## BiSbS₃ (space group R3m, No. 160)
PBE+D3 results
softest optical mode frequency at q = 0 (negative if unstable): 50.44 cm-1

## SnSi₇ (space group P-43m, No. 215), -0.5% biaxial strain in the (001) plane
GFN1-xTB (tight binding) results
softest optical mode frequency at q = 0 (negative if unstable): 70.58 cm-1